Computed values

When Hg3Al (I4/mmm) is calculated with SevenNet-l3i5 (machine-learned potential) (remark: doubtful: it relaxed to a cell whose proportions differ from the given one's by over 8%), the formation enthalpy is 0.13 eV per atom. When LTO La2NiO4 is calculated with PBE+U, the formation enthalpy is -3.08 eV per atom. When FePtPdNi (Pmmm) is calculated with PET-OMat-S (machine-learned potential), the formation enthalpy is -0.15 eV per atom. We ran LDA on InBN2 (Aem2) (remark: doubtful: it includes the strain energy of another functional's geometry) and found that its formation enthalpy is -0.54 eV per atom. In experiments on GaAs (F-43m), the formation enthalpy is -17 kcal/mol, or -0.369 eV/atom (298 K). When zinc-blende gallium arsenide is calculated with GGA-PBE, the formation enthalpy is -0.35 eV per atom. When ScBP2 (P-3m1) is calculated with LDA (remark: doubtful: it includes the strain energy of another functional's geometry), the formation enthalpy is -0.58 eV per atom. When Sr2ZrLaO6 (Fm-3m) is calculated with LDA, the formation enthalpy is -3.16 eV per atom. When AuAg8In2Sb (Amm2) is calculated with MACE-MPA-0 (machine-learned potential), the formation enthalpy is -0.01 eV per atom. When Cs2Na4Ni2O5 (P4_2/mnm) is calculated with PBE+U, the formation enthalpy is -1.30 eV per atom. When Pb2HfRuO6 (P4/mmm) is calculated with SevenNet-0 (machine-learned potential), the formation enthalpy is -1.75 eV per atom. We ran MACE-MPA-0 (machine-learned potential) on Cr3Co3Bi2 (P-6m2) and found that its formation enthalpy is 0.41 eV per atom. When Sr2MgPb2O7 (P-421m) is calculated with PBEsol+D3 (remark: doubtful: it includes the strain energy of another functional's geometry), the formation enthalpy is -1.85 eV per atom. We ran GGA-PBE on mullite-type Bi2Ga2Al2O9 (remark: doubtful: it includes the strain energy of another functional's geometry) and found that its formation enthalpy is -1.96 eV per atom. When Ba2ZrTiO6 (Pmm2) is calculated with r²SCAN (remark: doubtful: it includes the strain energy of another functional's geometry), the formation enthalpy is -3.51 eV per atom. We ran BLYP on TaNbN (P31m) (remark: doubtful: it includes the strain energy of another functional's geometry) and found that its formation enthalpy is -0.83 eV per atom. We ran SCAN on Fe5Rh4Co (P4/m) (remark: doubtful: it includes the strain energy of another functional's geometry) and found that its formation enthalpy is -0.24 eV per atom. In experiments on Ge3N4 (phase not stated), the formation enthalpy is -15.7 kcal/mol (298 K). We ran r²SCAN on germanium nitride (I-43d) (remark: doubtful: it includes the strain energy of another functional's geometry) and found that its formation enthalpy is -0.09 eV per atom. When NbMoSe2Te2 (Pm) is calculated with LDA, the formation enthalpy is -0.55 eV per atom. When a two-dimensional structure of WSnS4 is calculated with GGA-PBE, the formation enthalpy is -0.29 eV per atom. We ran LAK on Hf2ZrGeO8 (Cmmm) (remark: doubtful: it includes the strain energy of another functional's geometry) and found that its formation enthalpy is -3.34 eV per atom. When ZrNbC2 (R-3m) is calculated with LDA, the formation enthalpy is -0.86 eV per atom. When HfNb2CN2 (I4mm) is calculated with GGA-PBE, the formation enthalpy is -1.15 eV per atom. When Sr2HfTiO6 (I4/m) is calculated with GGA-PBEsol (remark: doubtful: it includes the strain energy of another functional's geometry), the formation enthalpy is -3.36 eV per atom. We ran MACE-MPA-0 (machine-learned potential) on BaTaO3 (Pm-3m) and found that its formation enthalpy is -3.00 eV per atom. We ran r²SCAN on Pt6GaPb (P4/mmm) and found that its formation enthalpy is -0.30 eV per atom. When TaW4 (R-3m) is calculated with GGA-PBEsol, the formation enthalpy is -0.07 eV per atom. We ran SCAN on ScPb2SbO6 (P4/mmm) (remark: doubtful: it includes the strain energy of another functional's geometry) and found that its formation enthalpy is -2.05 eV per atom. When TiW2NbO8 (Pmmm) is calculated with GGA-PBE, the formation enthalpy is -2.30 eV per atom. When RhNiAl2 (P4/mmm) is calculated with LAK (remark: doubtful: it includes the strain energy of another functional's geometry), the formation enthalpy is -0.82 eV per atom. When Cu6InSn (P4/mmm) is calculated with GGA-PBE, the formation enthalpy is 0.03 eV per atom. We ran GGA-PBEsol on La2BiScO6 (P4/mmm) and found that its formation enthalpy is -2.48 eV per atom. We ran GGA-PBE on ScInO3 (R3c) (remark: doubtful: it includes the strain energy of another functional's geometry) and found that its formation enthalpy is -2.51 eV per atom.